Simulation summary

Formula, Space group, System, Theory, Magnetic moment [μB per atom], measured
Ba₂MnNiO₆, "P4/mmm, #123", -, revPBE, 0.4, -
CoCu, "R-3m, #166", +0.75% uniaxial strain parallel to [11-20], DFT-LDA, 0.8, -
bcc elemental iron, "Im-3m, #229", P = 6 GPa, GGA-PBE, 2.2, Fe (Im-3m) at ambient pressure: saturation moment per atom 2.22 μB (from saturation magnetisation)
MnFe2Pd2Ni7, Pmm2, -, TPSS, 1.2, -